DFT results

Task: estimate the r²SCAN+rVV10 on r²SCAN geometries result for brittle cleavage on a (001) plane containing an interstitial carbon layer in moly disilicide (MoSi2) in I4/mmm, No. 139 (C11b-type structure, C coverage 2.44 nm⁻² (1 per 4 in-plane primitive cells), neutral supercell, cut across a 1.33 Å interplanar gap, both faces Si-terminated) (remark: not checked against measurements).
Answer: segregation energy per C atom from the bulk to the relaxed fracture surface (negative for an embrittler) -3.92 eV, relative change in relaxed work of separation with respect to the pure crystal -28.0 % and relaxed work of separation W_sep (both surfaces combined) 3.94 J/m²